Computed values

gaseous Co(CO)2(NO)(NCMe), name: (acetonitrile)dicarbonyl(nitrosyl)cobalt / r2SCAN-D4//ωB97X-D3(BJ) (remark: not checked against measurements; the ion is at best metastable) / electron affinity (adiabatic) 0.59 eV / anion vertical electron detachment energy (VEDE) 1.20 eV
gaseous ZnEtF, name: ethylfluorozinc / ωB97M-V//ωB97X-D3(BJ) (remark: not checked against measurements; the ion is at best metastable; a dipole-bound anion wouldn't show in this basis) / electron affinity (adiabatic) -0.03 eV
gaseous ZrCl2Br, name: bromodichlorozirconium / CCSD(T)//ωB97X-D3(BJ) (remark: not checked against measurements; a ground state's spin is unsure) / electron affinity (adiabatic) 1.43 eV / anion vertical electron detachment energy (VEDE) 1.53 eV
gaseous Mo(NH3), name: amminemolybdenum / PBE0-D3(BJ)//ωB97X-D3(BJ) (remark: not checked against measurements; a ground state's spin is unsure; the ion is at best metastable) / electron affinity (adiabatic) 0.28 eV
gaseous TiCl3(OMe), name: trichloro(methoxo)titanium / ωB97M-V//ωB97X-D3(BJ) (remark: not checked against measurements; unsure, as CCSD(T) disagrees) / electron affinity (adiabatic) 2.43 eV / anion vertical electron detachment energy (VEDE) 3.03 eV
gaseous Ge(dmap), name: (1-dimethylamino-2-propoxo)germanium / ωB97M-V//ωB97X-D3(BJ) (remark: not checked against measurements) / EA_ad (rearranged anion structure) 0.02 eV
gaseous GaH3(thf), name: trihydrido(tetrahydrofuran)gallium / r2SCAN-D4//ωB97X-D3(BJ) (remark: not checked against measurements; the ion is at best metastable; a dipole-bound anion wouldn't show in this basis) / adiabatic EA (anion relaxes to weakly associated fragments) -0.02 eV
gaseous AlHMe2, name: hydridodimethylaluminium (DMAH) / ωB97M-V//ωB97X-D3(BJ) (remark: not checked against measurements; the ion is at best metastable) / electron affinity (adiabatic) -0.10 eV / anion vertical electron detachment energy (VEDE) 0.57 eV
gaseous ZnMe(NHtBu), name: (tert-butylamido)(methyl)zinc / ωB97M-V//ωB97X-D3(BJ) (remark: not checked against measurements; the ion is at best metastable) / electron affinity (adiabatic) -0.39 eV / anion vertical electron detachment energy (VEDE) 0.27 eV
gaseous SnMe3(OMe), name: methoxotrimethyltin / B2GP-PLYP-D3(BJ)//ωB97X-D3(BJ) (remark: not checked against measurements; the ion is at best metastable) / electron affinity (adiabatic) -0.38 eV / anion vertical electron detachment energy (VEDE) 1.24 eV
gaseous Y(MeCp), name: (methylcyclopentadienyl)yttrium / B2GP-PLYP-D3(BJ)//ωB97X-D3(BJ) (remark: not checked against measurements; a ground state's spin is unsure; spin-contaminated) / electron affinity (adiabatic) 0.28 eV
gaseous CH3Si(O)(CH3)OSi(CH3)2OCH3 / ωB97M-V//ωB97X-D3(BJ) (remark: not checked against measurements) / electron affinity (adiabatic) 3.37 eV
gaseous Si(OMe)(OEt), name: ethoxo(methoxo)silicon / PBE0-D3(BJ)//ωB97X-D3(BJ) (remark: not checked against measurements; more diffuse functions might bind the anion more; the ion is at best metastable) / electron affinity (adiabatic) -0.08 eV / anion vertical electron detachment energy (VEDE) 0.25 eV
gaseous CH3CBrCH3 / ωB97M-V//ωB97X-D3(BJ) (remark: not checked against measurements) / electron affinity (adiabatic) 0.71 eV
gaseous Co(CO)2, name: dicarbonylcobalt / CCSD(T)//ωB97X-D3(BJ) (remark: not checked against measurements; a ground state's spin is unsure) / electron affinity (adiabatic) 0.63 eV / anion vertical electron detachment energy (VEDE) 0.69 eV
gaseous P(iPr), name: isopropylphosphorus / ωB97M-V//ωB97X-D3(BJ) (remark: not checked against measurements) / electron affinity (adiabatic) 0.82 eV
gaseous CoBr, name: cobalt monobromide / B2GP-PLYP-D3(BJ)//ωB97X-D3(BJ) (remark: not checked against measurements; spin-contaminated; an electronic state is unsure; a ground state's spin is unsure) / electron affinity (adiabatic) 1.77 eV
gaseous dmp, name: 3-dimethylaminopropyl radical / CCSD(T)//ωB97X-D3(BJ) / electron affinity (adiabatic) 0.07 eV
gaseous SnMe3(SMe), name: (methanethiolato)trimethyltin / B2GP-PLYP-D3(BJ)//ωB97X-D3(BJ) (remark: not checked against measurements; the ion is at best metastable) / electron affinity (adiabatic) -0.15 eV / anion vertical electron detachment energy (VEDE) 1.28 eV
gaseous As(OMe)3, name: trimethoxyarsine / CCSD(T)//ωB97X-D3(BJ) (remark: not checked against measurements; the ion is at best metastable) / electron affinity (adiabatic) -0.37 eV / anion vertical electron detachment energy (VEDE) 1.81 eV
gaseous BBr, name: boron monobromide / ωB97M-V//ωB97X-D3(BJ) (remark: not checked against measurements) / electron affinity (adiabatic) 0.14 eV / anion vertical electron detachment energy (VEDE) 0.43 eV
gaseous Rh(PH3), name: (phosphine)rhodium / ωB97M-V//ωB97X-D3(BJ) (remark: not checked against measurements; a ground state's spin is unsure; more diffuse functions might bind the anion more) / electron affinity (adiabatic) 0.14 eV / anion vertical electron detachment energy (VEDE) 0.12 eV
gaseous CH2NH2, name: aminomethyl radical / CCSD(T)//ωB97X-D3(BJ) (remark: the ion is at best metastable) / electron affinity (adiabatic) -0.50 eV
gaseous AlMe2(OMe), name: methoxodimethylaluminium / r2SCAN-D4//ωB97X-D3(BJ) (remark: not checked against measurements; the ion is at best metastable) / electron affinity (adiabatic) 0.06 eV / anion vertical electron detachment energy (VEDE) 0.81 eV
gaseous CH3CCHC(O)CH3 / ωB97M-V//ωB97X-D3(BJ) (remark: not checked against measurements) / electron affinity (adiabatic) 1.50 eV
gaseous NbOF, name: fluorooxoniobium / B2GP-PLYP-D3(BJ)//ωB97X-D3(BJ) (remark: not checked against measurements; a ground state's spin is unsure) / electron affinity (adiabatic) 1.34 eV / anion vertical electron detachment energy (VEDE) 1.52 eV
gaseous CF3CFCF / ωB97M-V//ωB97X-D3(BJ) (remark: not checked against measurements) / electron affinity (adiabatic) 2.86 eV
gaseous SeH(SiH3), name: hydrido(silyl)selenium / PBE0-D3(BJ)//ωB97X-D3(BJ) (remark: not checked against measurements; the ion is at best metastable) / electron affinity (adiabatic) -0.16 eV / anion vertical electron detachment energy (VEDE) 1.37 eV
gaseous GeEt3Cl, name: chlorotriethylgermane / PBE0-D3(BJ)//ωB97X-D3(BJ) (remark: not checked against measurements; the ion is at best metastable; a dipole-bound anion wouldn't show in this basis) / electron affinity (adiabatic) -0.33 eV
gaseous ZnEt(NHMe), name: ethyl(methylamido)zinc / B2GP-PLYP-D3(BJ)//ωB97X-D3(BJ) (remark: not checked against measurements; the ion is at best metastable) / electron affinity (adiabatic) -0.40 eV / anion vertical electron detachment energy (VEDE) 0.36 eV
gaseous AlMe2(Me-amd), name: (N,N'-dimethylacetamidinato)dimethylaluminium / r2SCAN-D4//ωB97X-D3(BJ) (remark: not checked against measurements; the ion is at best metastable; a dipole-bound anion wouldn't show in this basis) / electron affinity (adiabatic) -0.51 eV
gaseous Cu(NMe3), name: (trimethylamine)copper / ωB97M-V//ωB97X-D3(BJ) (remark: not checked against measurements) / adiabatic EA (anion relaxes to weakly associated fragments) 0.67 eV